bixbyite In2O3 [Ia-3], Sr on In's site, site 8a at 0 0 0 | DD-RSH-CAM (remark: further charges may be stable) | zero-phonon transition energy for electron capture by the q = 0 defect 1.99 eV | relaxation energy E_rel (electron capture, initial charge 0) 1.40 eV | average phonon energy ⟨ħω⟩ for electron trapping at a defect of charge 0 44 meV | lower bound on the electron–phonon coupling strength (Huang–Rhys S) for electron capture at defect charge 0 31.9 | classical barrier for nonradiative electron capture in the 0 charge state 0.06 eV